Simulation summary

Calculations on Au2RhY (I4/mmm) with DFT-r2SCAN yield a density of states within about 0.2 eV of the Fermi energy of 0.294 states/eV per atom and an average Fermi velocity of 5.111 10⁵ m/s.
Calculations on a (110) film of TaNiGa (about 12 Å thick, with In for the outermost Ga) with HISS+SOC yield a density of states within about 0.2 eV of the Fermi energy of 0.397 states/eV per atom.
Calculations on a (111) film of Rh3Ga (about 13 Å thick, with Al for the outermost Ga) with DFT-PBEsol yield a density of states within about 0.2 eV of the Fermi energy of 1.276 states/eV per atom.
Calculations on the In2Li3(10-11) surface (R-3m) (slab thickness = 7.8 Å) with DFT-r2SCAN yield a density of states within about 0.2 eV of the Fermi energy of 0.390 states/eV per atom.
With DFT (LDA), we obtain for the Sn2Au2CuAg(010) surface (Cmme) (slab thickness = 19.9 Å) a density of states within about 0.2 eV of the Fermi energy of 0.378 states/eV per atom.
Calculations on an isolated sheet of CuSn3O4 (Amm2) (2L) with r²SCAN+SOC yield a density of states within about 0.2 eV of the Fermi energy of 0.167 states/eV per atom.
With DFT-r2SCAN, we obtain for the (10-10) surface of CeAgPb (P63mc) (8.4 Å film) a density of states within about 0.2 eV of the Fermi energy of 2.338 states/eV per atom, a spin polarization near the Fermi level of 86.55 % and a maximum site-projected spin moment of 0.811 Bohr magnetons.
With DFT-r2SCAN, we obtain for the IrBaAs2(001) surface (Cmcm) (slab thickness = 6.8 Å) a density of states within about 0.2 eV of the Fermi energy of 0.791 states/eV per atom.